{"formula": "orthorhombic Mg₃Hf₂TiIr₃Ga₃", "sg": "Imm2, no. 44", "xc": "PBEsol", "remark": "doubtful", "electron effective mass [m0]": 1.70}
{"formula": "tetragonal MgScSn₂", "sg": "P4/mmm, no. 123", "xc": "r²SCAN+D3(BJ)-ATM", "density of states within about 0.2 eV of the Fermi energy [states/eV per atom]": 0.510}
{"formula": "tetragonal TiRu₃C₂N₂", "sg": "I4/mmm, no. 139", "xc": "HSE06", "calculated bandgap [eV]": 0.0}
{"formula": "Ga2AsPS6Se2", "sg": "P1", "xc": "LDA", "remark": "doubtful: it includes the strain energy of another functional's geometry", "formation energy per atom [eV atom⁻¹]": -0.3}
{"formula": "trigonal Ge₅C", "sg": "P3m1, no. 156", "xc": "PET-OMat-S (machine-learned potential)", "remark": "without LO-TO splitting", "maximum zone-center phonon frequency (no LO-TO splitting) [cm^-1]": 593}
{"formula": "tetragonal Nb₂MoPt", "sg": "P4/mmm, no. 123", "case": "on the lattice of Nb2MoCu", "xc": "r2SCAN", "ab-plane ρ × λ [10⁻¹⁶ Ω m²]": 7.989, "ρλ along the c-axis [10⁻¹⁶ Ω m²]": 6.199}
{"formula": "Ta2Ti2Ru", "sg": "I4/mmm", "xc": "r2SCAN", "remark": "without LO-TO splitting", "maximum zone-center phonon frequency (no LO-TO splitting) [cm^-1]": 273}
{"formula": "trigonal Al₂BAs₃", "sg": "P3m1, no. 156", "case": "+1% biaxial strain in the (0001) plane", "xc": "PBEsol+D3", "volume per atom [Å^3/atom]": 20}